Computed values

DFT-r2SCAN gives V2RuIr5 (Pbam) a density of states at the Fermi level of 0.59 per eV per atom.